DFT results

| Compound | Case | Theory | Remark | Result |
|---|---|---|---|---|
| free pair of neutral beryllium and lanthanum atoms | unrestricted formalism, lowest electronic state obtained | scalar-relativistic r2SCAN | - | net number of unpaired spins (0.125 Å apart) 1; net number of unpaired spins (0.15 Å apart) 1; net number of unpaired spins (0.2 Å apart) 1; net number of unpaired spins (0.25 Å apart) 1; net number of unpaired spins (0.3 Å apart) 1; net number of unpaired spins (0.35 Å apart) 1 |
| abstraction transition state of RuCl₄(g) + H(g) → RuCl₃(g) + HCl(g) | quartet path | ωB97X-D3(BJ) | - | magnitude of the imaginary frequency 800 cm-1; Ru-H distance (additional bond between the two reactants) 1.60 Å; Ru-H Mayer bond order (additional bond between the two reactants) 0.65; total Hirshfeld charge on the first reactant's atoms -0.07 e; net spin population on the first reactant's atoms 3.02 |
| Br⁺ fragment ion production via e⁻ + SnFBr → SnF + Br⁺ + 2e⁻ in the gas phase | - | CCSD(T)//ωB97X-D3(BJ) | not checked against measurements | thermochemical threshold energy at 0 K 15.12 eV |
| Mg-doped monoclinic Hf₀.₅Zr₀.₅O₂ (P21/c) with Mg on 3.12% of cation sites and charge-compensating vacancies on 1.56% of O sites | epitaxially strained to the (111) plane of the polar phase at -1% biaxial strain, in its own lowest-energy orientation, single Zr₁₆Hf₁₅MgO₆₃ SQS | r2SCAN+rVV10 | the monoclinic phase is strongly distorted | effective coordination number of O 3.2; mean bond length of O 2.123 Å |